First-principles data

According to LAK on r²SCAN geometries, a Ga atom (bonded to 5 O; 2.80 Å from the defect) at interstitial H (charge -1; as a hydroxyl; nearest metals In at 2.6 Å, Zn at 2.6 Å, Ga at 2.7 Å, Ga at 2.8 Å and In at 3.0 Å) in amorphous InGaZnO4 (remark: such values missed their lab check; a learned potential made the glass; metals trap two of the electrons, and in HSE06 such forms are almost never as stable as charge +1; includes a lasting rearrangement of the glass; the sign means little, as η is near 1) has a C_Q(⁷¹Ga) of -22.6 MHz.